Calculated properties

* cadmium cyanamide (R-3m, rhombohedral): PET-OMAD-S (machine-learned potential) wavenumber of the lowest-lying optical phonon at the Brillouin zone centre (negative if imaginary) 191.7 1/cm
* Cd<sub>4</sub>LaY (F-43m, cubic), on the lattice of Mg4LaY: PET-OMAD-S (machine-learned potential) wavenumber of the lowest-lying optical phonon at the Brillouin zone centre (negative if imaginary) 46.43 1/cm